According to rev-vdW-DF2, tetragonal Pt6WNb (P4/mmm) (remark: doubtful: it includes the strain energy of another functional's geometry) has an E_f of -0.27 eV atom⁻¹. At the rMS-RPBEl level, rhombohedral SnHf2Se6 (R-3) (remark: doubtful: it includes the strain energy of another functional's geometry) shows an E_f of -0.90 eV atom⁻¹. According to rSCAN, monoclinic Cu4PbSrO6 (C2/m) (remark: doubtful: it includes the strain energy of another functional's geometry) has an E_f of -1.19 eV atom⁻¹. At the DFT (r2SCAN) level, Li3MgAl4 (P-4m2) shows an E_f of -0.09 eV atom⁻¹. According to MACE-MPA-0 (machine-learned potential), tetragonal RhTi8 (I4/mmm) has an E_f of -0.16 eV atom⁻¹. At the DFT (r2SCAN) level, orthorhombic ordered Sn0.125Ge0.75Si0.125 (Amm2) shows an E_f of 0.05 eV atom⁻¹. At the PET-OMat-S (machine-learned potential) level, tetragonal TaTiGe (P4/nmm) shows an E_f of -0.43 eV atom⁻¹. At the DFT (LDA) level, orthorhombic Mo2As2P (Imm2) (Imm2-ordered, unlike-pair fraction 30%) (remark: doubtful: it includes the strain energy of another functional's geometry) shows an E_f of -0.31 eV atom⁻¹. At the SevenNet-l3i5 (machine-learned potential) level, tetragonal In8Cd (I4/mmm) shows an E_f of 0.01 eV atom⁻¹. According to vdW-DF-C09, trigonal Ga6P2BiSb3 (P3m1) has an E_f of -0.08 eV atom⁻¹. At the DFT (r2SCAN) level, Ba2PVN4 (P4mm) (remark: doubtful: it includes the strain energy of another functional's geometry) shows an E_f of -0.83 eV atom⁻¹. According to DFT (r2SCAN), monoclinic AgAuGe4P4 (P2/c) (remark: doubtful: it includes the strain energy of another functional's geometry) has an E_f of 0.19 eV atom⁻¹. At the DFT (r2SCAN) level, orthorhombic Ru2RhNiMg4Sb4 (I222) (remark: doubtful: it includes the strain energy of another functional's geometry) shows an E_f of -0.41 eV atom⁻¹. At the optB88-vdW level, trigonal Bi2Pb2S3Po2 (P-3m1) shows an E_f of -0.48 eV atom⁻¹. At the DFT (r2SCAN) level, Ba2LuWO6 (P4/mmm) shows an E_f of -3.06 eV atom⁻¹. According to DFT (PBEsol), tetragonal Pd2ZrMg (I4mm) has an E_f of -0.66 eV atom⁻¹.